Computed values

CsRb3S2 (P-4m2)
functional: r2SCAN
CBM effective mass: 0.36 m₀

trigonal ZnLiNaSe2 (P3m1)
functional: r2SCAN
CBM effective mass: 0.17 m₀

rhombohedral Ca$_{2}$BN$_{2}$Cl (R$\bar{3}$m, No. 166)
functional: r2SCAN
CBM effective mass: 0.45 m₀

rhombohedral Li$_{3}$NbSe$_{3}$Te (R3m, No. 160)
functional: WC
CBM effective mass: 1.57 m₀

MgPbP2O8 (C2/m)
functional: PBEsol
CBM effective mass: 0.68 m₀

trigonal CsLiNiF$_{6}$ (P312, No. 149)
functional: SCAN
CBM effective mass: 5.81 m₀

tetragonal Cs$_{2}$ZnCl$_{4}$ (I4/mmm, No. 139)
functional: HSE06
CBM effective mass: 0.51 m₀

orthorhombic Ca$_{2}$SiSe$_{4}$ (Ama2, No. 40)
functional: LDA
CBM effective mass: 0.50 m₀

Cs4AgAuPAs (Cm)
functional: r2SCAN+D4
CBM effective mass: 0.40 m₀

rhombohedral RbCd$_{2}$BO$_{3}$BrCl (R3, No. 146)
functional: PBEsol
CBM effective mass: 0.48 m₀

rhombohedral SbAsP$_{6}$ (R3, No. 146)
functional: LDA
CBM effective mass: 0.76 m₀

triclinic ordered AuSI$_{0.25}$Br$_{0.75}$ (P1, No. 1)
functional: HSE06+D3(BJ)
CBM effective mass: 0.40 m₀

rhombohedral ordered In$_{0.2}$Ga$_{0.2}$Al$_{0.6}$N (R3m, No. 160)
functional: r2SCAN+D3(BJ)
CBM effective mass: 0.26 m₀

BeCdZnS3 (Cm)
functional: LDA
CBM effective mass: 0.20 m₀

tetragonal Rb$_{2}$CaMgBi$_{2}$ (P$\bar{4}$m2, No. 115)
functional: LDA
CBM effective mass: 0.09 m₀

tetragonal Rb$_{2}$NaZrOF$_{5}$ (I4mm, No. 107)
functional: r2SCAN+D3(BJ)-ATM
remark: doubtful
CBM effective mass: 6.05 m₀

Y2Se3 (C2/m)
functional: mBJ
remark: doubtful
CBM effective mass: 0.47 m₀

rhombohedral FrRuF$_{6}$ (R$\bar{3}$m, No. 166)
functional: r2SCAN
remark: doubtful
CBM effective mass: 5.76 m₀

rhombohedral NaBiS$_{2}$ (R3m, No. 160)
functional: PBEsol
CBM effective mass: 0.22 m₀

CuGePO (R3m)
functional: r2SCAN+SOC
CBM effective mass: 0.19 m₀

monoclinic BeMgCd$_{2}$TeSe$_{3}$ (Cm, No. 8)
functional: PBEsol+D3
CBM effective mass: 0.12 m₀

AlRhF6 (R-3)
functional: WC
CBM effective mass: 4.54 m₀

Li2CdGeSe2Te2 (C2)
functional: PBEsol
CBM effective mass: 0.15 m₀

tetragonal Ba$_{2}$LuO$_{3}$F (P4/nmm, No. 129)
functional: r2SCAN+D3(BJ)-ATM
CBM effective mass: 0.67 m₀